Calculated properties

When p-type carriers in silver indium gallium telluride Ag₂InGaTe₄ in No. 121 is calculated with r2SCAN+SOC (remark: The undoped crystal's own electrons and holes change the coefficient by 10 μV/K or more up to 10¹⁸ per cm³ at 300 K, up to 10¹⁹ at 600 K and up to 10²⁰ at 900 K, and the second set's often at heavier doping and lower temperature too. Those values, of which some even have their sign reversed, hang on the gap, and on giving electrons and holes the same relaxation time. r2SCAN usually makes a gap too narrow. HSE06 gives these bands a gap of 0.43 eV), the 600 K Seebeck coefficient when doped to 1e+18 carriers per cubic centimeter is -83 μV/K, the 600 K Seebeck coefficient when doped to 1e+19 carriers per cubic centimeter is 166 μV/K, the 600 K Seebeck coefficient when doped to 1e+20 carriers per cubic centimeter is 174 μV/K and the 600 K Seebeck coefficient when doped to 1e+21 carriers per cubic centimeter is 75 μV/K. We ran HSE06+SOC on p-type carriers in calcium zinc antimonide Ca₂ZnSb₂ in No. 36 and found that its 600 K Seebeck coefficient when doped to 1e+18 carriers per cubic centimeter is 421 μV/K, its 600 K Seebeck coefficient when doped to 1e+19 carriers per cubic centimeter is 266 μV/K and its 600 K Seebeck coefficient when doped to 1e+20 carriers per cubic centimeter is 120 μV/K.